{"formula": "orthorhombic TiOCl2 (titanyl chloride)", "sg": "Imm2, #44", "xc": "r²SCAN, of the electrons alone", "birefringence": 0.329, "refractive index": 2.042}